Relaxed structures from a DFT study of N on Si's site at the C core of the basal 30° Shockley partial in SiC (P63mc)

They can include metastable forms and reference structures, such as a clean host or a free molecule. Learned potentials proposed many of the starting structures, and made any amorphous part.

The defect in the dipole's cell (C448NSi447, charge -1), relaxed in r2SCAN:
896
Lattice="19.1785 -20.1684 -0.681 18.2296 20.1684 0.7312 0 0 12.3107" pbc="T T T"
N 10.043 -2.125 -0.019
Si 20.814 -2.2 0.133
C 15.372 -0.336 0.076
C 17.269 -17.958 0.192
Si 20.838 -17.334 0.195
C 20.888 -15.443 0.249
C 20.896 -5.353 0.244
Si 19.101 -4.729 0.232
C 19.05 -2.834 0.159
C 24.433 -2.801 0.186
Si 15.459 -2.224 0.197
Si 26.208 -2.138 0.197
C 10.175 -0.811 0.182
C 15.552 -15.435 0.286
Si 19.114 -14.809 0.26
C 19.141 -12.914 0.292
C 24.503 -12.932 0.314
Si 15.584 -12.284 0.326
Si 20.926 -12.29 0.292
C 15.591 -10.4 0.325
C 20.932 -10.399 0.304
Si 17.366 -9.768 0.304
Si 22.714 -9.764 0.324
C 17.358 -7.877 0.286
C 22.706 -7.862 0.318
Si 15.575 -7.252 0.305
Si 20.917 -7.244 0.285
C 15.553 -5.37 0.275
Si 13.763 -4.743 0.327
Si 24.473 -4.697 0.279
C 13.704 -2.857 0.284
C 13.805 -12.903 0.366
C 10.259 -10.387 0.431
C 26.289 -10.407 0.384
Si 12.039 -9.767 0.38
C 12.037 -7.889 0.363
Si 10.264 -7.27 0.429
Si 26.286 -7.214 0.392
C 26.282 -5.301 0.359
C 8.692 -2.803 0.436
Si 28.072 -9.773 0.45
C 28.068 -7.859 0.476
C 10.278 -5.407 0.458
Si 8.561 -4.735 0.486
Si 29.896 -4.701 0.543
C 31.675 -5.353 0.596
C 29.941 -2.803 0.604
Si 5.031 -2.213 0.647
C 3.242 -2.84 0.664
Si 31.754 -2.193 0.689
C 5.095 -0.322 0.742
Si 8.634 0.187 0.709
C 31.879 -0.298 0.837
Si 3.339 0.312 0.772
Si 35.421 0.32 0.838
Si 30.142 0.344 0.911
C 3.429 2.202 0.872
Si 7.054 2.768 0.94
C 8.857 2.071 0.995
C 30.202 2.242 1.026
Si 33.739 2.845 0.962
C 7.095 4.671 0.997
Si 5.307 5.33 0.965
Si 7.113 7.854 1.04
Si 28.48 2.973 1.143
Si 10.693 5.279 1.118
Si 32.017 5.376 1.071
C 10.689 7.2 1.122
C 12.488 4.655 1.246
C 28.49 4.828 1.164
Si 26.71 5.424 1.241
C 26.709 7.3 1.233
Si 12.471 7.843 1.203
Si 28.489 7.91 1.175
C 12.465 9.747 1.214
Si 24.933 10.411 1.229
C 24.938 12.295 1.224
Si 12.474 12.919 1.247
C 24.998 2.253 1.315
Si 12.501 2.742 1.342
C 23.183 4.754 1.321
Si 16.074 5.342 1.323
Si 21.405 5.374 1.341
C 16.053 7.241 1.28
C 21.387 7.267 1.308
Si 17.828 7.873 1.302
Si 23.157 7.902 1.284
C 17.82 9.763 1.291
C 23.155 9.782 1.266
Si 14.249 10.384 1.26
Si 19.599 10.399 1.291
C 14.255 12.287 1.28
C 19.607 12.293 1.299
Si 17.831 12.914 1.307
Si 23.168 12.917 1.269
C 17.857 14.804 1.338
C 23.188 14.8 1.298
Si 16.085 15.436 1.338
Si 21.424 15.435 1.336
Si 25.072 0.353 1.437
C 14.326 2.173 1.416
C 19.704 2.215 1.426
Si 17.913 2.833 1.423
Si 23.223 2.866 1.371
C 17.865 4.723 1.355
C 16.135 17.332 1.4
Si 17.927 17.963 1.416
C 23.343 -0.298 1.525
Si 19.8 0.318 1.531
C 18.002 19.859 1.495
C 18.053 -0.324 1.568
Si 14.422 0.275 1.591
C 19.931 -17.96 1.719
Si 18.167 -17.329 1.739
C 16.388 -2.847 1.73
C 21.73 -2.823 1.695
Si 18.141 -2.212 1.683
Si 23.5 -2.182 1.689
C 12.633 -0.381 1.678
C 18.215 -15.44 1.794
Si 16.446 -14.804 1.825
Si 21.793 -14.816 1.798
C 21.819 -12.917 1.829
Si 18.251 -12.289 1.835
C 18.259 -10.402 1.841
Si 20.038 -9.767 1.839
C 20.03 -7.872 1.826
Si 18.245 -7.252 1.819
C 18.223 -5.365 1.782
C 23.582 -5.336 1.82
Si 16.434 -4.738 1.797
Si 21.781 -4.719 1.776
C 27.207 -2.722 1.817
Si 12.76 -2.279 1.843
C 16.47 -12.912 1.856
Si 12.924 -12.272 1.916
Si 23.608 -12.297 1.851
C 12.929 -10.398 1.91
C 23.61 -10.399 1.869
Si 14.704 -9.77 1.871
Si 25.394 -9.763 1.914
C 14.7 -7.888 1.853
C 25.389 -7.85 1.92
Si 12.92 -7.263 1.891
Si 23.598 -7.232 1.861
C 12.909 -5.401 1.875
Si 27.192 -4.656 1.904
Si 9.368 -9.767 1.978
C 9.369 -7.894 1.968
Si 7.609 -7.248 2.014
Si 28.967 -7.228 2.033
C 7.628 -5.357 2.027
Si 11.133 -4.729 2.012
C 28.977 -5.32 2.051
Si 5.865 -4.736 2.097
C 5.94 -2.848 2.138
Si 7.76 -2.239 2.123
Si 29.052 -2.161 2.144
Si 32.583 -4.725 2.159
C 11.146 -2.956 2.181
C 32.633 -2.827 2.227
Si 2.361 -2.207 2.211
Si 34.433 -2.202 2.265
C 7.775 -0.363 2.263
C 2.425 -0.313 2.289
Si 0.671 0.318 2.313
Si 6.007 0.285 2.301
Si 27.635 0.55 2.348
C 34.519 -0.307 2.364
Si 32.762 0.329 2.402
C 6.121 2.173 2.449
Si 4.344 2.819 2.431
C 29.274 -0.294 2.455
C 32.844 2.219 2.496
C 4.394 4.712 2.488
Si 9.784 2.709 2.627
Si 31.092 2.862 2.567
C 9.789 4.634 2.625
C 31.125 4.75 2.616
Si 8.002 5.299 2.56
C 8.008 7.215 2.584
C 27.62 2.369 2.706
Si 29.37 5.42 2.696
C 29.377 7.296 2.706
Si 9.793 7.841 2.651
C 9.788 9.75 2.678
Si 11.57 10.387 2.744
Si 25.851 2.919 2.825
C 25.828 4.792 2.798
Si 13.39 5.31 2.789
Si 24.054 5.399 2.845
C 13.374 7.219 2.754
C 18.723 7.254 2.847
C 24.045 7.285 2.821
Si 15.153 7.858 2.806
Si 20.495 7.886 2.844
Si 25.819 7.909 2.778
C 15.144 9.754 2.804
C 20.489 9.772 2.828
C 25.818 9.782 2.759
Si 16.927 10.391 2.827
Si 22.267 10.408 2.809
C 11.571 12.296 2.771
C 16.934 12.289 2.841
C 22.274 12.296 2.809
Si 15.155 12.912 2.829
Si 20.502 12.917 2.837
C 11.601 2.117 2.896
C 22.357 2.23 2.929
Si 15.23 2.811 2.941
Si 20.576 2.847 2.95
C 15.189 4.705 2.861
C 20.528 4.737 2.891
Si 18.745 5.359 2.886
C 15.18 14.805 2.861
C 20.524 14.804 2.867
Si 18.757 15.436 2.886
C 18.804 17.33 2.943
C 26.054 -0.248 2.99
Si 22.444 0.335 3.044
C 17.035 2.204 2.971
C 15.401 -0.338 3.121
C 20.7 -0.312 3.089
Si 17.143 0.307 3.082
C 19.051 -2.835 3.237
Si 20.812 -2.2 3.212
C 17.268 -17.957 3.268
Si 20.835 -17.333 3.271
C 20.887 -15.442 3.327
Si 19.113 -14.809 3.338
C 20.897 -5.354 3.322
Si 19.103 -4.73 3.309
C 13.778 -2.87 3.347
C 24.448 -2.788 3.262
Si 15.498 -2.227 3.266
Si 26.236 -2.118 3.281
Si 11.774 0.222 3.286
C 15.552 -15.434 3.363
C 13.806 -12.904 3.444
C 19.14 -12.914 3.37
C 24.5 -12.925 3.392
Si 15.585 -12.288 3.403
Si 20.925 -12.29 3.37
C 15.594 -10.406 3.404
C 20.932 -10.399 3.381
Si 17.369 -9.772 3.382
Si 22.714 -9.765 3.402
C 12.036 -7.899 3.44
C 17.365 -7.881 3.364
C 22.706 -7.864 3.396
Si 15.584 -7.26 3.38
Si 20.918 -7.245 3.363
C 15.568 -5.38 3.353
C 26.283 -5.301 3.435
Si 13.782 -4.753 3.386
Si 24.479 -4.691 3.356
C 10.257 -10.39 3.51
C 26.289 -10.406 3.462
Si 12.038 -9.773 3.457
Si 28.072 -9.773 3.527
Si 10.253 -7.291 3.503
Si 26.286 -7.214 3.469
C 10.241 -5.447 3.526
C 28.068 -7.858 3.553
Si 8.495 -4.785 3.595
Si 29.895 -4.702 3.626
Si 10.272 -2.362 3.63
C 31.674 -5.353 3.674
C 8.49 -2.92 3.671
C 3.239 -2.842 3.728
C 29.937 -2.805 3.694
Si 5.029 -2.219 3.711
Si 31.75 -2.189 3.774
C 5.069 -0.327 3.803
Si 3.323 0.311 3.839
C 31.86 -0.294 3.933
Si 8.596 0.251 3.881
Si 35.422 0.321 3.913
C 3.424 2.202 3.949
Si 30.102 0.352 4.006
Si 7.037 2.796 4.028
Si 33.739 2.846 4.039
Si 5.301 5.34 4.044
C 8.811 2.133 4.094
C 30.204 2.24 4.11
C 7.081 4.691 4.077
Si 32.018 5.375 4.148
Si 7.112 7.856 4.118
C 10.215 -0.528 4.177
Si 28.474 2.929 4.23
C 28.486 4.803 4.246
Si 10.699 5.286 4.195
C 10.691 7.205 4.198
C 12.502 4.68 4.323
Si 26.712 5.417 4.319
C 26.709 7.296 4.31
Si 12.473 7.844 4.278
Si 28.487 7.909 4.253
C 12.466 9.748 4.291
C 23.154 9.783 4.342
Si 14.25 10.385 4.337
Si 24.933 10.412 4.303
C 24.94 12.298 4.293
Si 12.474 12.919 4.324
Si 23.169 12.919 4.342
C 24.998 2.262 4.39
Si 12.534 2.782 4.417
Si 23.223 2.866 4.446
C 17.865 4.724 4.432
C 23.182 4.755 4.399
Si 16.074 5.342 4.399
Si 21.404 5.374 4.418
C 16.052 7.241 4.357
C 21.386 7.267 4.386
Si 17.828 7.873 4.379
Si 23.156 7.902 4.361
C 17.82 9.764 4.368
Si 19.6 10.399 4.369
C 14.255 12.288 4.358
C 19.607 12.293 4.375
Si 17.832 12.914 4.384
C 17.857 14.804 4.415
C 23.188 14.802 4.366
Si 16.085 15.436 4.414
Si 21.423 15.434 4.407
Si 25.111 0.37 4.498
C 14.357 2.184 4.489
C 19.705 2.215 4.504
Si 17.914 2.833 4.5
C 16.136 17.332 4.475
Si 17.927 17.963 4.491
C 18.049 -0.321 4.647
C 23.362 -0.289 4.586
Si 19.798 0.319 4.61
C 18.001 19.859 4.57
C 12.847 -0.38 4.733
Si 14.534 0.286 4.651
C 19.929 -17.96 4.797
Si 18.166 -17.329 4.817
C 16.402 -2.846 4.817
C 21.732 -2.82 4.771
Si 18.149 -2.21 4.766
Si 23.503 -2.174 4.762
C 18.214 -15.439 4.872
Si 16.445 -14.805 4.903
Si 21.789 -14.811 4.876
C 16.47 -12.913 4.935
C 21.816 -12.913 4.907
Si 18.251 -12.289 4.914
Si 23.606 -12.295 4.93
C 18.26 -10.402 4.92
C 23.61 -10.397 4.948
Si 14.708 -9.776 4.948
Si 20.038 -9.768 4.918
C 14.708 -7.896 4.929
C 20.032 -7.873 4.904
Si 18.247 -7.253 4.897
Si 23.598 -7.231 4.938
C 18.227 -5.366 4.862
C 23.583 -5.335 4.895
Si 16.44 -4.738 4.874
Si 21.782 -4.717 4.853
C 27.198 -2.732 4.898
Si 12.874 -2.28 4.882
Si 12.924 -12.273 4.994
C 12.93 -10.399 4.989
Si 25.395 -9.762 4.991
C 25.389 -7.849 4.997
Si 12.93 -7.284 4.965
C 12.93 -5.423 4.95
Si 11.154 -4.838 5.036
Si 27.189 -4.66 4.982
Si 9.366 -9.773 5.06
C 9.363 -7.904 5.054
Si 7.595 -7.272 5.105
Si 28.966 -7.229 5.111
C 7.593 -5.403 5.13
C 28.975 -5.324 5.129
C 11.171 -3.016 5.1
Si 5.838 -4.751 5.184
Si 32.586 -4.726 5.236
C 5.847 -2.866 5.244
Si 7.612 -2.248 5.205
Si 29.023 -2.149 5.223
C 32.639 -2.83 5.303
Si 2.36 -2.208 5.286
Si 34.437 -2.202 5.342
C 7.611 -0.358 5.322
C 2.422 -0.313 5.366
C 34.528 -0.307 5.44
Si 0.668 0.318 5.391
Si 5.926 0.3 5.378
C 29.162 -0.263 5.516
Si 32.775 0.33 5.471
C 6.096 2.188 5.527
Si 4.331 2.83 5.511
C 32.848 2.22 5.574
Si 31.096 2.864 5.641
C 4.386 4.721 5.566
Si 8.004 5.305 5.637
Si 9.8 2.729 5.691
C 9.797 4.648 5.702
C 31.126 4.752 5.693
C 8.009 7.219 5.662
Si 9.794 7.844 5.729
C 27.591 2.373 5.779
Si 29.371 5.423 5.765
C 13.376 7.227 5.834
C 29.377 7.297 5.781
C 9.788 9.752 5.756
C 25.815 9.781 5.837
Si 11.571 10.387 5.821
C 11.571 12.296 5.849
C 10.243 -0.516 5.929
C 11.642 2.151 5.948
Si 25.837 2.93 5.9
C 15.191 4.711 5.941
C 25.822 4.799 5.878
Si 13.394 5.323 5.872
Si 24.05 5.402 5.922
C 18.722 7.254 5.925
C 24.042 7.286 5.898
Si 15.154 7.861 5.885
Si 20.495 7.885 5.922
Si 25.817 7.908 5.854
C 15.146 9.756 5.882
C 20.489 9.772 5.906
Si 16.928 10.392 5.905
Si 22.267 10.407 5.886
C 16.935 12.289 5.918
C 22.275 12.296 5.886
Si 15.156 12.912 5.907
Si 20.502 12.917 5.914
C 15.182 14.805 5.938
C 20.524 14.804 5.943
C 25.947 -0.285 6.047
C 22.36 2.23 6.007
Si 15.239 2.818 6.022
Si 20.577 2.846 6.028
C 20.528 4.736 5.969
Si 18.744 5.359 5.965
Si 18.756 15.436 5.962
C 18.802 17.33 6.018
Si 22.455 0.335 6.114
Si 27.589 0.554 6.142
C 17.04 2.205 6.051
C 15.418 -0.334 6.222
C 20.706 -0.311 6.166
Si 11.879 0.255 6.185
Si 17.154 0.309 6.175
C 17.268 -17.957 6.348
C 19.053 -2.833 6.321
C 24.432 -2.801 6.341
Si 15.499 -2.223 6.346
Si 20.815 -2.2 6.292
Si 20.831 -17.33 6.35
C 15.551 -15.434 6.443
C 20.884 -15.44 6.405
Si 19.112 -14.807 6.416
C 19.14 -12.912 6.448
Si 20.924 -12.289 6.448
C 17.364 -7.881 6.443
Si 20.918 -7.244 6.441
C 15.568 -5.379 6.431
C 20.897 -5.354 6.401
Si 19.103 -4.728 6.389
Si 24.473 -4.697 6.435
C 13.761 -2.872 6.434
Si 26.208 -2.138 6.352
C 13.805 -12.903 6.523
C 24.501 -12.927 6.47
Si 15.584 -12.287 6.483
C 15.593 -10.405 6.484
C 20.932 -10.398 6.46
C 26.289 -10.405 6.539
Si 12.038 -9.772 6.536
Si 17.369 -9.771 6.46
Si 22.714 -9.763 6.48
C 12.035 -7.895 6.518
C 22.707 -7.862 6.474
Si 15.584 -7.26 6.457
Si 26.286 -7.214 6.548
C 26.281 -5.301 6.514
Si 13.786 -4.759 6.469
Si 10.259 -2.32 6.53
C 10.258 -10.391 6.591
Si 28.072 -9.772 6.605
C 28.068 -7.858 6.632
Si 10.253 -7.287 6.581
C 10.248 -5.428 6.593
Si 8.486 -4.779 6.657
Si 29.897 -4.701 6.698
C 8.486 -2.902 6.699
C 31.675 -5.353 6.751
C 3.213 -2.845 6.817
C 29.941 -2.803 6.759
Si 4.987 -2.217 6.799
Si 31.755 -2.193 6.845
Si 8.667 0.235 6.789
C 5.039 -0.324 6.895
Si 3.308 0.315 6.927
C 31.88 -0.298 6.992
Si 35.421 0.32 6.994
C 3.416 2.206 7.028
Si 30.142 0.344 7.066
C 8.844 2.114 7.149
Si 7.05 2.783 7.096
Si 33.739 2.846 7.118
Si 5.303 5.337 7.12
C 30.202 2.242 7.182
C 7.088 4.684 7.151
Si 32.017 5.376 7.227
Si 7.113 7.857 7.196
Si 28.48 2.973 7.298
C 28.49 4.828 7.32
Si 10.7 5.293 7.275
C 10.691 7.21 7.277
Si 28.488 7.908 7.332
C 12.502 4.689 7.403
Si 26.71 5.423 7.397
C 16.052 7.243 7.436
C 26.708 7.3 7.389
Si 12.474 7.846 7.359
Si 23.154 7.9 7.44
C 12.467 9.75 7.37
C 17.821 9.764 7.446
C 23.151 9.779 7.422
Si 14.251 10.386 7.415
Si 19.6 10.4 7.447
Si 24.929 10.404 7.385
C 14.256 12.288 7.436
C 24.931 12.283 7.382
Si 12.475 12.919 7.402
Si 23.164 12.913 7.425
C 24.998 2.253 7.471
Si 12.535 2.792 7.492
Si 23.222 2.865 7.527
C 17.864 4.724 7.512
C 23.182 4.754 7.478
Si 16.074 5.345 7.48
Si 21.403 5.373 7.497
C 21.385 7.265 7.464
Si 17.828 7.874 7.458
C 19.609 12.294 7.454
Si 17.832 12.914 7.462
C 17.858 14.805 7.493
C 23.175 14.793 7.454
Si 16.086 15.437 7.493
Si 21.414 15.432 7.49
Si 25.072 0.353 7.593
C 14.352 2.19 7.566
C 19.705 2.215 7.583
Si 17.915 2.833 7.58
C 16.136 17.332 7.554
Si 17.928 17.963 7.571
C 18.055 -0.322 7.731
C 23.342 -0.297 7.682
Si 14.481 0.293 7.726
Si 19.802 0.319 7.691
C 18.001 19.859 7.652
Si 18.141 -2.211 7.848
Si 23.5 -2.182 7.846
C 12.738 -0.353 7.785
C 19.929 -17.959 7.876
Si 18.166 -17.328 7.895
C 18.222 -5.363 7.941
Si 21.781 -4.718 7.933
C 16.382 -2.845 7.902
C 21.73 -2.823 7.853
C 18.214 -15.439 7.95
Si 16.446 -14.804 7.981
Si 21.791 -14.813 7.953
C 16.47 -12.911 8.014
C 21.817 -12.914 7.985
Si 18.251 -12.288 7.993
Si 23.606 -12.295 8.006
C 18.259 -10.401 7.999
C 23.61 -10.397 8.025
Si 14.703 -9.769 8.026
Si 20.038 -9.767 7.996
C 14.698 -7.883 8.006
C 20.03 -7.871 7.983
Si 12.918 -7.266 8.043
Si 18.245 -7.251 7.975
Si 23.598 -7.231 8.018
C 12.905 -5.391 8.027
C 23.582 -5.335 7.976
Si 16.433 -4.737 7.955
C 27.207 -2.722 7.972
Si 12.838 -2.236 7.95
Si 12.923 -12.271 8.073
C 12.928 -10.395 8.068
Si 9.367 -9.765 8.139
Si 25.395 -9.763 8.069
C 9.366 -7.889 8.134
C 25.389 -7.85 8.076
Si 11.13 -4.772 8.101
Si 27.192 -4.656 8.059
C 11.107 -2.892 8.098
Si 7.593 -7.268 8.181
Si 28.967 -7.227 8.189
C 7.596 -5.396 8.201
C 28.977 -5.32 8.206
Si 7.633 -2.235 8.25
Si 5.839 -4.746 8.258
Si 32.584 -4.725 8.314
C 5.857 -2.857 8.309
Si 29.052 -2.161 8.299
C 7.721 -0.35 8.337
C 32.635 -2.827 8.383
Si 2.354 -2.208 8.372
Si 34.435 -2.202 8.421
Si 5.984 0.294 8.421
C 2.419 -0.313 8.453
C 34.521 -0.307 8.521
Si 0.667 0.318 8.474
Si 27.635 0.55 8.503
C 29.274 -0.294 8.61
Si 32.763 0.329 8.558
C 6.109 2.183 8.598
Si 4.339 2.825 8.584
C 4.389 4.717 8.642
C 32.845 2.219 8.652
Si 31.092 2.862 8.723
Si 8.004 5.305 8.713
C 8.008 7.22 8.739
Si 9.793 2.719 8.763
C 9.794 4.645 8.776
C 31.125 4.75 8.772
Si 9.794 7.843 8.807
C 9.788 9.751 8.834
C 27.62 2.369 8.861
Si 29.37 5.421 8.852
C 13.374 7.224 8.915
C 29.377 7.297 8.863
Si 25.819 7.909 8.934
C 25.817 9.783 8.918
Si 11.571 10.387 8.9
C 11.571 12.297 8.926
C 11.631 2.16 9.02
Si 25.851 2.919 8.981
C 15.189 4.709 9.021
C 20.527 4.736 9.048
C 25.828 4.793 8.954
Si 13.39 5.317 8.955
Si 18.744 5.359 9.044
Si 24.054 5.399 9
C 18.722 7.254 9.004
C 24.044 7.285 8.976
Si 15.153 7.86 8.964
Si 20.494 7.885 9
C 15.145 9.755 8.96
C 20.489 9.772 8.985
Si 16.927 10.392 8.983
Si 22.266 10.406 8.966
C 16.935 12.29 8.996
C 22.273 12.294 8.969
Si 15.156 12.913 8.985
Si 20.501 12.917 8.995
C 15.181 14.806 9.016
C 20.523 14.803 9.027
Si 18.755 15.436 9.043
C 26.054 -0.248 9.146
C 17.034 2.203 9.13
C 22.355 2.23 9.086
Si 15.232 2.817 9.102
Si 20.574 2.847 9.108
C 18.799 17.33 9.102
C 20.697 -0.312 9.249
Si 17.139 0.306 9.247
Si 22.443 0.335 9.202
C 15.391 -0.334 9.289
Si 11.802 0.269 9.29
C 17.269 -17.957 9.425
Si 20.837 -17.333 9.427
C 19.047 -2.834 9.399
C 24.449 -2.788 9.418
Si 15.464 -2.221 9.431
Si 20.811 -2.2 9.371
Si 26.236 -2.118 9.436
C 15.552 -15.434 9.519
C 20.887 -15.442 9.482
Si 19.113 -14.809 9.494
C 19.141 -12.913 9.526
C 24.499 -12.925 9.547
Si 20.925 -12.29 9.526
C 20.932 -10.398 9.538
Si 17.367 -9.768 9.538
C 17.358 -7.876 9.52
Si 15.575 -7.252 9.536
Si 20.917 -7.244 9.52
C 15.551 -5.369 9.509
C 20.895 -5.353 9.479
Si 19.1 -4.728 9.468
Si 24.479 -4.691 9.512
C 13.694 -2.858 9.517
C 13.806 -12.902 9.6
Si 15.584 -12.283 9.561
C 15.591 -10.399 9.562
C 26.289 -10.406 9.617
Si 12.036 -9.763 9.614
Si 22.714 -9.765 9.558
C 12.032 -7.88 9.596
C 22.705 -7.863 9.552
Si 26.286 -7.214 9.624
C 26.284 -5.301 9.59
Si 13.763 -4.744 9.551
Si 10.204 -2.238 9.612
C 10.224 -0.458 9.594
C 10.258 -10.385 9.667
Si 28.072 -9.773 9.683
C 28.068 -7.859 9.709
Si 10.257 -7.258 9.658
C 10.254 -5.377 9.672
Si 8.48 -4.763 9.726
C 31.674 -5.353 9.829
Si 29.895 -4.702 9.781
C 8.467 -2.894 9.751
C 29.937 -2.805 9.849
C 3.23 -2.842 9.897
Si 5.013 -2.217 9.874
Si 31.75 -2.189 9.93
Si 8.65 0.269 9.919
C 5.085 -0.325 9.959
Si 3.333 0.312 9.997
C 31.86 -0.294 10.088
Si 35.423 0.321 10.072
C 3.427 2.203 10.104
Si 30.102 0.352 10.161
C 8.817 2.144 10.226
Si 7.042 2.797 10.168
Si 33.739 2.846 10.195
C 7.081 4.693 10.227
Si 5.301 5.34 10.196
C 30.204 2.24 10.266
Si 32.018 5.376 10.304
Si 7.112 7.855 10.273
Si 28.474 2.929 10.385
C 28.486 4.804 10.402
Si 10.696 5.283 10.352
C 10.689 7.204 10.356
Si 12.472 7.844 10.438
Si 28.488 7.912 10.409
C 12.466 9.748 10.448
C 24.998 2.262 10.545
C 12.496 4.671 10.489
Si 26.712 5.418 10.475
C 16.052 7.241 10.515
C 21.386 7.267 10.541
C 26.71 7.298 10.466
Si 17.828 7.873 10.536
Si 23.156 7.901 10.517
C 17.82 9.764 10.524
C 23.154 9.781 10.499
Si 14.249 10.385 10.493
Si 19.599 10.399 10.525
Si 24.932 10.41 10.465
C 14.255 12.288 10.513
C 19.607 12.293 10.533
C 24.937 12.293 10.463
Si 12.474 12.919 10.48
Si 17.831 12.914 10.541
Si 23.167 12.916 10.504
C 23.185 14.799 10.534
C 14.346 2.185 10.648
Si 12.52 2.765 10.571
Si 23.223 2.867 10.602
C 17.863 4.722 10.59
C 23.182 4.755 10.554
Si 16.072 5.342 10.559
Si 21.404 5.374 10.574
C 17.857 14.804 10.573
Si 16.085 15.436 10.571
Si 21.42 15.434 10.57
C 16.136 17.332 10.633
C 23.363 -0.289 10.742
Si 25.112 0.37 10.653
C 19.701 2.214 10.662
Si 17.909 2.831 10.66
Si 17.927 17.963 10.651
C 18.003 19.858 10.732
C 18.035 -0.322 10.811
Si 14.494 0.291 10.814
Si 19.79 0.318 10.77
C 21.734 -2.82 10.926
Si 18.132 -2.211 10.923
Si 23.504 -2.174 10.917
C 12.781 -0.357 10.861
C 19.933 -17.96 10.954
Si 18.168 -17.33 10.973
C 18.215 -15.44 11.028
Si 21.792 -14.814 11.031
C 18.218 -5.362 11.017
C 23.583 -5.336 11.05
Si 16.426 -4.734 11.033
Si 21.783 -4.717 11.009
C 16.371 -2.842 10.973
Si 16.446 -14.804 11.059
C 16.47 -12.911 11.09
C 21.818 -12.915 11.063
Si 12.924 -12.269 11.149
Si 18.251 -12.288 11.069
Si 23.608 -12.297 11.085
C 12.927 -10.393 11.143
C 18.259 -10.4 11.075
C 23.611 -10.398 11.104
Si 14.7 -9.763 11.104
Si 20.037 -9.767 11.073
Si 25.395 -9.763 11.147
C 14.69 -7.872 11.085
C 20.028 -7.871 11.06
Si 12.907 -7.249 11.125
Si 18.242 -7.249 11.053
Si 23.598 -7.231 11.093
C 12.883 -5.359 11.11
Si 27.189 -4.66 11.138
C 27.199 -2.732 11.053
Si 12.803 -2.219 11.074
Si 9.37 -9.759 11.214
C 9.373 -7.88 11.206
C 25.389 -7.849 11.153
Si 11.094 -4.744 11.232
Si 7.603 -7.253 11.262
Si 28.966 -7.229 11.266
C 7.619 -5.373 11.288
C 28.975 -5.324 11.285
Si 5.854 -4.746 11.342
C 10.964 -2.826 11.282
Si 7.645 -2.219 11.299
Si 32.585 -4.726 11.391
C 5.885 -2.858 11.401
Si 29.023 -2.149 11.378
C 7.699 -0.344 11.439
C 32.639 -2.83 11.458
Si 2.365 -2.207 11.451
Si 34.436 -2.202 11.498
C 2.438 -0.312 11.528
Si 5.976 0.302 11.516
C 34.527 -0.307 11.596
Si 0.677 0.317 11.55
Si 32.774 0.33 11.627
C 29.161 -0.263 11.671
C 6.111 2.185 11.677
C 32.848 2.22 11.729
Si 4.341 2.826 11.664
C 4.391 4.717 11.72
Si 9.78 2.71 11.83
Si 31.096 2.864 11.796
C 31.126 4.752 11.848
Si 8.002 5.299 11.79
C 8.008 7.215 11.818
C 27.591 2.373 11.934
C 9.79 4.634 11.858
Si 29.372 5.423 11.92
C 29.378 7.299 11.936
Si 9.793 7.84 11.885
C 9.788 9.75 11.912
C 25.822 4.8 12.033
Si 13.387 5.31 12.032
C 13.373 7.219 11.993
Si 15.152 7.858 12.042
Si 25.82 7.911 12.011
C 15.144 9.754 12.038
C 25.82 9.786 11.994
Si 11.57 10.386 11.977
Si 22.267 10.408 12.043
C 11.571 12.296 12.004
C 22.274 12.296 12.045
C 11.585 2.085 12.1
Si 25.837 2.93 12.055
C 15.186 4.705 12.101
C 20.529 4.736 12.124
Si 18.745 5.358 12.12
Si 24.052 5.404 12.078
C 18.723 7.254 12.081
C 24.044 7.288 12.054
Si 20.496 7.885 12.078
C 20.489 9.772 12.062
Si 16.926 10.391 12.06
C 16.934 12.289 12.074
Si 15.155 12.912 12.062
Si 20.501 12.917 12.072
C 15.182 14.804 12.094
C 20.525 14.805 12.104
Si 18.757 15.436 12.121
C 25.948 -0.285 12.202
C 17.028 2.202 12.211
C 22.359 2.23 12.162
Si 15.224 2.811 12.184
Si 20.576 2.846 12.184
C 18.805 17.331 12.18
C 20.706 -0.312 12.32
Si 11.786 0.169 12.326
Si 17.126 0.305 12.337
Si 22.455 0.335 12.268
Si 27.589 0.554 12.297
